Calculated properties

1. InGaZnO4 (amorphous), O atom (neighbours Ga at 1.82 Å (which has 4 O), Zn at 1.97 Å (3 O), In at 2.09 Å (5 O); 2.41 Å from the defect) at an O vacancy (charge 0; the missing O was bonded to 1 In, 1 Ga and 1 Zn; nearest metals Zn at 1.7 Å, Ga at 1.7 Å, In at 2.5 Å, Ga at 2.6 Å and In at 2.9 Å): LAK with a full core hole on r2SCAN geometries (remark: such values missed their lab check; a learned potential made the glass; includes a lasting rearrangement of the glass) oxygen K-edge absorption threshold shift ΔE relative to the same atom in the absence of the defect -0.38 eV, shift in the center of gravity of the O K-edge absorption relative to the same atom without the defect 0.22 eV
2. 5-layer stack of MoS2 in AbA BcB CaC BcB CbC stacking, stacking listed bottom to top, anions in uppercase: r2SCAN+rVV10 perpendicular separation of neighbouring atomic planes across the gap between layers 1 and 2 from the bottom 3.100 Å, perpendicular separation of neighbouring atomic planes across the gap between layers 2 and 3 from the bottom 3.091 Å, perpendicular separation of neighbouring atomic planes across the gap between layers 3 and 4 from the bottom 3.091 Å, perpendicular separation of neighbouring atomic planes across the gap between layers 4 and 5 from the bottom 3.119 Å
3. zinc-blende GaP (F-43m), interstitial Ga, charge 0, spin 1/2, about Cs symmetry, nucleus: P with 4 Ga at 2.30 to 2.38 Å, 2.3 Å from the atom with the most spin: DFT-HSE06 (remark: this charge is never the stable one; the state is in doubt; the isotropic part lacks core polarization) isotropic component of the phosphorus-31 hyperfine tensor 141 MHz, ³¹P dipolar HFC A_dip (A∥ = A_iso + 2A_dip) 18.0 MHz
4. α-cristobalite SiO2(101) with 4.9 single silanols per nm², reaction O-SiCl3* + NH3 → O-SiCl2(NH2)* + HCl (co-reactant's ligand exchange; following O-H* + SiCl4 → O-SiCl3* + HCl; the grafted Si is bonded to one O of the surface), 1.63 nm² cell: rev-vdW-DF2//r2SCAN+rVV10 (remark: r2SCAN+rVV10 missed its lab check on barriers) barrier height referenced to the adsorbed state 0.62 eV, transition state energy with respect to the isolated reactants -0.08 eV, reverse barrier (from the adsorbed state) 0.58 eV, overall energy barrier including desorption (largest rise from any state to a later one) 0.74 eV
5. wurtzite AlN alloyed with Zn and Si at 8.33% and 8.33% of the cation sites, respectively, no applied stress, one quasirandom Al40Zn4Si4N48 supercell, lowest-energy route found for polarity inversion of 48 f.u., path unconstrained: DFT-r2SCAN (remark: not checked against measurements) activation barrier for ferroelectric switching 86.5 meV per formula unit
6. Lu3Ir2Ge3 (Cmcm, No. 63), r2SCAN-relaxed structure, a < b < c: r2SCAN + Boltzmann transport with a constant mean free path (remark: not checked against measurements) orbital magnetoresistance with the field perpendicular to the current (three-axis average, field × mean free path = 100 T nm) 1.4 %, orbital magnetoresistance with the field perpendicular to the current (three-axis average, field × mean free path = 1000 T nm) 39 %, orbital magnetoresistance with field parallel to current (average of three axes, B times mean free path = 100 T nm) 0.52 %, orbital magnetoresistance with field parallel to current (average of three axes, B times mean free path = 1000 T nm) 9.1 %
7. clean Ru(0001), reaction Hf(OtBu)4 → Hf(OtBu)3* + OtBu* (Hf(OtBu)4 = tetrakis(tert-butoxo)hafnium) at a full inhibitor layer of trimethoxy(propyl)silane (bound by Si(nPr)(OMe)3 → SiC6H15O3* + ½ H2; 1.9 per nm²), A = 1.57 nm² per cell: r2SCAN+rVV10 (remark: not checked against measurements; from a constrained structure, not a true saddle; the inhibitors move aside, over an unknown barrier) TS energy relative to separated reactants 2.61 eV, surface reaction barrier starting from the adsorbed state 3.62 eV, transition-state energy difference between the inhibited and uninhibited surfaces (inhibited − uninhibited, each at its best site) 5.05 eV
8. reaction ZrH2F2(g) → ZrHF2(g) + H(g): B2GP-PLYP-D3(BJ)//ωB97X-D3(BJ) (remark: not checked against measurements) energy required to break the bond at T = 0 K 3.06 eV
9. a-In–Ga–Zn–O with cation ratio In:Ga:Zn = 1:2:1, Ga atom (bonded to 4 O at 1.82 to 1.87 Å) (the higher in coupling of 2 such), defect-free quenched configuration #3: LAK on r2SCAN geometries (remark: such values missed their lab check; a learned potential made the glass) nuclear quadrupole coupling constant C_Q of ⁷¹Ga 7.1 MHz
10. interstitial C at the coincidence interface of tetragonal MoSi2(110) with two sheets of graphene, 1 solute atom/0.71 nm², supercell matching 4:13 surface cells, rotation θ = 13.9°, ε(graphene) = 2.1%, 1.8%: r2SCAN+rVV10 (remark: not checked against measurements; an idealized interface, with no sites tried inside the graphene) interstitial segregation energy from bulk MoSi2 at the lowest-energy segregation site (negative if exothermic) -4.03 eV
11. dissociative attachment process e + ScCl3(PH3) → Cl + ScCl2(PH3)⁻ in the gas phase: ωB97M-V//ωB97X-D3(BJ) (remark: not checked against measurements; a ground state's spin is unsure) thermochemical threshold at 0 K 4.49 eV
12. beta-Si3N4, N_Si, net spin moment: 1 μB for charge 0, 0 μB for charge -1, metastable defect configuration for charge -1: DFT-HSE06 (remark: such values missed their lab check) relaxation energy in charge state 0, from the equilibrium geometry of charge state -1 0.71 eV, Huang–Rhys factor S for relaxation in charge state 0 from the geometry of charge state -1 11, ħω_eff, charge state q = 0, along the 0/-1 configuration coordinate 51 meV, relaxation energy in charge state -1, from the equilibrium geometry of charge state 0 0.68 eV, Huang–Rhys factor S for relaxation in charge state -1 from the geometry of charge state 0 12, ħω_eff, charge state q = -1, along the 0/-1 configuration coordinate 47 meV
13. gaseous AlMe2Cl, name: chlorodimethylaluminium (DMAC): ωB97M-V without VV10//ωB97X-D3(BJ) permanent dipole moment (PDM) 2.08 D
14. amorphous Ga-Zn-O with Ga:Zn = 1:5, Ga atom (bonded to 4 O; 2.73 Å from the defect) at interstitial H (charge +1; as a hydroxyl; nearest metals Ga at 2.3 Å, Zn at 2.6 Å, Ga at 2.7 Å, Zn at 2.9 Å and Zn at 3.1 Å): DFT-r2SCAN (remark: not checked against measurements; a learned potential made the glass; without the cell's charged background, about 0.2 eV higher per unit of positive charge; with the core hole its sign may differ) Ga 1s binding energy shift in the initial-state approximation, relative to the Ga mean in the pristine film -0.14 eV, initial-state Ga 1s core-level shift (CLS) from the same atom's binding energy in the pristine structure 0.07 eV
15. a-In–Ga–Zn–O with cation ratio In:Ga:Zn = 2:1:2, In atom (neighbours O at 2.09, 2.12, 2.20, 2.21 and 2.25 Å; nearest metal In at 3.09 Å; 2.49 Å from the defect) at an O vacancy holding two H (charge +1; as two H on metals; the missing O was bonded to 3 In and 1 Zn; nearest metals In at 2.0 Å, Zn at 2.1 Å, In at 2.3 Å, In at 2.5 Å and Zn at 3.6 Å): LAK on r2SCAN geometries (remark: a learned potential made the glass; the structure isn't a minimum in HSE06; this form is never the stable one in HSE06) local s spin magnetization inside the PAW sphere -0.002 electrons, np↑ − np↓ within the atomic PAW sphere -0.001 electrons, d-orbital spin population in the atom's PAW sphere 0.002 electrons
16. Mg/Sn co-doped zinc-blende AlN (12.5% Mg and 12.5% Sn, as fractions of cation sites), cell and ions relaxed to zero stress, single Al36Mg6Sn6N48 SQS cell: HSE06 on r2SCAN+rVV10 geometries (remark: not checked against measurements) VBM position with the wurtzite VBM as zero, anion-aligned -0.30 eV, ΔEc relative to wurtzite (anion-aligned) 0.06 eV